crystal & system & method & remark & slab LUMO energy relative to vacuum after the reaction step (any gaseous product removed) [eV] \\
\hline
otherwise saturated H/Si(001)-(2×1) surface & reaction CH3* + H* → CH4(g) (recombinative desorption) at facing atoms of two dimer rows (Si-CH3 and Si-H), slab area 2.36 nm² per cell & r2SCAN+rVV10 & its k-points omit Γ, so the gap may be too wide & -3.91 \\